First-principles data

Compound & Symmetry & System & Method & Remark & Result \\
\hline
substitutional Al on one Si site 3.0 Å below the Si-terminated NiSi2(111) surface & - & - & r²SCAN+rVV10 on rescaled rev-vdW-DF2 geometries & the same calculation in rev-vdW-DF2 missed its lab check on pure metals & E_f(Al_Si) with respect to solid Al and Si -0.88 eV; segregation energy relative to the equivalent site 4.6 Å below the surface (negative if this site is favored) -0.02 eV \\
HfO2:Lu (Pca2₁, 6.25% cation-site substitution, 1.56% of O sites vacant for charge balance) & - & stress-free, one quasi-random Hf30Lu2O63 cell, uniform polarization reversal with the polar and spacer layers swapping roles & r²SCAN+rVV10 & not checked against measurements; another path to the same state is lower & switching barrier Eb 99.9 meV per formula unit \\
bare a-InGaZnO4 surface & - & surface O atom (bonded to Ga, and to B of the adsorbate; 0.5 Å above the adsorbate-free surface's top heavy atom) beside reacted BCl3 (split into BCl2 (on O and Zn) and Cl (on Ga)), coverage 0.86 per nm² & HSE06 ΔSCF on r²SCAN+rVV10 geometries & its lab check passed, but had no case like this; one small patch, and a learned potential made the glass; other products may be lower & O 1s binding energy (referenced to the vacuum level of the adsorbate-free surface, calibrated to one measured line) 537.80 eV; EB(O 1s) − EB(substrate O 1s) 1.76 eV \\
gas-phase dissociative ionization e⁻ + Mo(cod)(CO) → Mo(CO) + cod⁺ + 2 e⁻ & - & cod: 1,5-cyclooctadiene & ωB97M-V//ωB97X-D3(BJ) & not checked against measurements; the double hybrid and the other functionals disagree & thermochemical threshold Eth(0 K) 11.21 eV \\
α-cristobalite SiO2(101) surface with 4.9 single silanol groups per nm² & - & band of the O-H stretch of hydrogen-bonded OH bonded to Mo (one mode per cell) at the reacting site after the step O-MoCl4* + H2O → O-MoCl3(OH)* + HCl (earlier: MoCl5 binds at O-H and loses Cl as HCl), 1.6 nm² cell & rev-vdW-DF2 & not checked against measurements; the product may have lower forms & surface-normal component of the infrared intensity per cell 130 km/mol \\
the gas-phase ion-pair formation e⁻ + ReBr2 → ReBr⁺ + Br⁻ + e⁻ & - & - & ωB97M-V//ωB97X-D3(BJ) & not checked against measurements & thermochemical threshold Eth(0 K) 8.42 eV \\
isolated Na⁰–Ni⁰ atom pair & - & lowest electronic state found, relative to the separate atoms & scalar-relativistic MP2 & not checked against measurements & E_int at R = 0.45 Å 823.4 eV; E_int at R = 0.5 Å 599.9 eV; E_int at R = 0.6 Å 340.2 eV; E_int at R = 0.7 Å 206.5 eV; E_int at R = 0.8 Å 128.0 eV; E_int at R = 0.9 Å 78.32 eV \\
P impurity at the bcc W Σ7 (321)[-111] symmetric tilt GB & - & most stable interstitial site, one solute atom per 0.94 nm² & r²SCAN & this method missed its lab check & energy of the segregated solute minus that of the solute on a substitutional site in bulk W -2.62 eV \\
ion-pair production in the gas phase (e + Ta(SiH3)Cl4 → Ta(SiH3)Cl3⁺ + Cl⁻ + e) & - & - & r²SCAN-D4//ωB97X-D3(BJ) & not checked against measurements & thermochemical threshold Eth(0 K) 7.46 eV \\
self-trapped holes (a peroxide at charge +2) in amorphous In-Zn oxide (In:Zn = 2:1) & - & on atoms within a few Å of an O site at the top of the valence band, originally bonded to Zn at 1.90 Å, Zn at 2.06 Å, In at 2.19 Å, In at 2.34 Å & r²SCAN & a learned potential made the glass; not checked against measurements, and a related check on crystals missed; one site in one model & (2+/0) charge transition level below the CBM 0.86 eV; (2+/0) charge transition level above the VBM 0.04 eV \\
surface-hydroxylated m-HfO2(-111) (2.3 OH_t and 2.3 OH_br per nm²) & - & C atom (in C3H9Si; bonded to 3 H and Si; one of 3 alike) of the adsorbed product of the step O-H* + SiMe3Cl → O-SiMe3* + HCl, coverage 0.76 per nm² & r²SCAN ΔSCF on r²SCAN+rVV10 geometries & its lab check passed, but had no case like this; the product may have lower forms & C 1s binding energy (referenced to the vacuum level of the adsorbate-free surface, calibrated to one measured line) 289.09 eV \\
GaH2(AsH3)⁻(g) → GaH(AsH3)(g) + H⁻(g) & - & - & ωB97M-V//ωB97X-D3(BJ) & not checked against measurements & 0 K dissociation energy 2.13 eV \\
reaction of Si(OH)2F-OH with HF in water that breaks the Si-O bond & - & 3 further explicit waters, etchant at 1 mol/L, associative path & PBE0-D3(BJ)/SMD//B3LYP-D4 & this method missed its lab check & effective activation Gibbs energy at 25 °C (maximum rise above the lowest preceding minimum, reactants included) 39.8 kJ mol⁻¹; log₁₀(k_TST/s⁻¹) per bond (25 °C, [etchant] = 1 M) 5.8 \\
an isolated pair of neutral Ne and Si atoms & - & lowest electronic state found, spin-unrestricted & scalar-relativistic r²SCAN & - & twice the total spin projection (2S_z) at 1.4 Å 2; twice the total spin projection (2S_z) at 1.5 Å 2; twice the total spin projection (2S_z) at 1.6 Å 2; twice the total spin projection (2S_z) at 1.8 Å 2; twice the total spin projection (2S_z) at 2 Å 2; twice the total spin projection (2S_z) at 2.2 Å 2 \\
the aqueous reaction HF + GeCl3(OGeH3) → GeFCl3 + GeH3(OH) & - & undissociated molecules at 1 mol/L in pure water, no explicit solvent & r²SCAN-D4/SMD//B3LYP-D4 & checked against only a few measurements; the continuum hydrates HF too weakly & free energy of reaction ΔGr (T = 25 °C) -4.5 kJ mol⁻¹ \\
gas-phase reaction Fe(C2Me2)(CO)4 → Fe(C2Me2)(CO)3 + CO & - & C2Me2: 2-butyne & a collision-limit estimate on ωB97M(2)//PBE0-D3(BJ) & not checked against measurements & log10 k∞ (s⁻¹), upper bound, 200 °C 7.8; log10 k∞ (s⁻¹), upper bound, 300 °C 9.6; log10 k∞ (s⁻¹), upper bound, 400 °C 10.8 \\
Ga-doped Ru(10-10) (one substitutional Ga in the topmost layer) & - & - & r²SCAN+rVV10 on rescaled rev-vdW-DF2 geometries & the same calculation in rev-vdW-DF2 missed its lab check on pure metals & substitution energy of Ga for Ru (Ga referenced to gas-phase GaH3 minus 3/2 H2, Ru to solid Ru) -3.37 eV; segregation energy relative to the equivalent site 4.6 Å below the surface (negative if this site is favored) -1.73 eV \\
a-Si3N4 slab terminated by NH2 (4.3 nm⁻²) and NH (4.3 nm⁻²) & - & reaction N-H* + HfCp(NMe2)3 → N-Hf(C5H5)(NMe2)2* + HNMe2 (HfCp(NMe2)3 = (cyclopentadienyl)tris(dimethylamido)hafnium) at a full inhibitor layer of acetic acid (bound by AcOH + NH2* → C2H3O2* + NH3; 4.3 per nm²), 1.16 nm² cell & ωB97M-V//r²SCAN+rVV10 & not checked against measurements; its edge-sharing tetrahedra may be unusually reactive; one patch of a glass that a learned potential made; the slab has a lower form & ΔEr for non-interacting reactants going to non-interacting products 0.04 eV \\
Pt(111) slab with a single In-for-Pt substitution at 2.3 Å depth & - & - & r²SCAN+rVV10 on rescaled rev-vdW-DF2 geometries & the same calculation in rev-vdW-DF2 missed its lab check on pure metals & substitution energy of In for Pt (In referenced to gas-phase InH3 minus 3/2 H2, Pt to solid Pt) -3.99 eV; segregation energy relative to the equivalent site 4.6 Å below the surface (negative if this site is favored) -0.28 eV \\
interstitial H near the strained-Si0.5Ge0.5/Si(001) interface (pseudomorphic) & - & 0.0 Å into the Si from interface 1, bonded to 1 Ge + 1 Si at charge +1, bonded to 1 Si at charge -1 & TASK & one site in one model; shallow levels aren't counted & energetically favoured charge state with EF at the top of the Si0.5Ge0.5 valence band 1 e; stable charge state at the CBM of Si0.5Ge0.5 -1 e \\
gas-phase AlH(CH3)2···AlI3 adduct formed prior to ligand exchange to AlH(CH3)I and Al(CH3)I2 & - & singlet & ωB97X-D3(BJ) & - & entropy relative to the separated reactants at 298 K and 1 bar -171.2 J/(mol K); interatomic distance of the additional Al···Al contact between the reactants 2.84 angstrom; additional inter-reactant Al–Al bond order (Mayer) 0.20; length of the additional H-Al bond between the two reactants 1.67 angstrom; bond order (Mayer) of the additional H···Al bonding interaction between the reactants 0.53; sum of Hirshfeld atomic charges Σq over the fragment from reactant 1 0.01 e \\
3C-SiC & F-43m, No. 216 & Si vacancy, 3C polytype, charge +1, spin 1/2, about C2v symmetry, nucleus: C with 3 Si at 1.86 to 1.87 Å, 3.44 Å from the atom with the most spin, mean of 2 alike & HSE & a lower, rearranged state exists; the state is in doubt; may be spin-contaminated & smallest-magnitude principal value of the ¹³C hyperfine tensor -8.13 MHz; A(¹³C) principal value (second largest in magnitude) -8.37 MHz; A(¹³C) principal value (largest in magnitude) -100 MHz; core-polarization contribution to the ¹³C isotropic hyperfine coupling constant 33.9 MHz \\
aqueous equilibrium [SiO(OH)3]⁻ + C6H5NO2 ⇌ [Si(C6H4NO2)(OH)4]⁻ & - & ligand, in any protonation state: picolinate & r²SCAN-D4/SMD//B3LYP-D4 with no outer waters & not checked against measurements, and ωB97M-V/SMD's mean absolute error on binding constants is 8.1 log units & logarithm of the equilibrium constant (log_10 K) at 25 °C -2.4 \\
the gas-phase ion-pair formation e⁻ + GeF4(OH2) → GeF4⁻ + H2O⁺ + e⁻ & - & - & PBE0-D3(BJ)//ωB97X-D3(BJ) & not checked against measurements & thermochemical threshold Eth(0 K) 11.18 eV \\